MACE-MPA-0 (machine-learned potential) predicts that a neutral Nb vacancy in HfTaNbC3 (hafnium tantalum niobium carbide) (P3m1) (24-atom supercell, referenced to the pure elements) has an E_form of 5.5 eV.
GGA-PBEsol gives a neutral Nb vacancy in niobium monophosphide (I41md) (P-rich environment, 36 atoms per supercell) (remark: doubtful) an E_form of 2.6 eV.
r²SCAN predicts that a neutral N vacancy in Al2NP (R3m) (28-atom supercell, referenced to the pure elements) has an E_form of 4.0 eV.
MACE-MPA-0 (machine-learned potential) predicts that a neutral Ti vacancy in ordered Hf0.5Ti0.5O2 (P21/m) (24-atom supercell, referenced to the pure elements) has an E_form of 12.7 eV.
MACE-MPA-0+D3(BJ) (machine-learned potential) gives a neutral Mo vacancy in ordered W0.5Mo0.5SSe (P-6m2) (biaxial ε_∥ = -1.5%, (0001) plane in the ordered lattice's basis, cell size 24 atoms, μ_i at pure-element values) an E_form of 3.8 eV.
PET-OMAD-S+D3(BJ) (machine-learned potential) gives a neutral Sb vacancy in rhombohedral Sb2Se3 (R-3m) (35-atom cell, Se-rich) an E_form of 0.7 eV.
r²SCAN predicts that a neutral H interstitial in GaB2As3 (P3m1) (24-atom cell, from the pure elements) (remark: doubtful: it includes the strain energy of another functional's geometry) has an E_form of 1.6 eV.
revTPSS gives neutral Al on the In site (site 2 of 2) in ordered InGa0.5Al0.5S3 (R3) (30-atom supercell, referenced to the pure elements) (remark: doubtful: it includes the strain energy of another functional's geometry) an E_form of -1.2 eV.
GGA-PBE gives a neutral Al vacancy in InAlPAs (Pmm2) (32-atom cell, from the pure elements) an E_form of 4.3 eV.
GGA-PBEsol gives a neutral C vacancy (next to 3 Hf and 3 Ta) in Hf2Ta3C5 (hafnium tantalum carbide) (C2/m) (30-atom supercell, referenced to the pure elements) an E_form of 0.9 eV.
r²SCAN predicts that a neutral Zn vacancy in BeZnSe2 (beryllium zinc selenide) (R3m) (28-atom supercell, referenced to the pure elements) has an E_form of 3.5 eV.
MACE-MPA-0 (machine-learned potential) gives a neutral Ag vacancy in LaAgO2 (P63/mmc) (32-atom cell, from the pure elements) an E_form of 0.8 eV.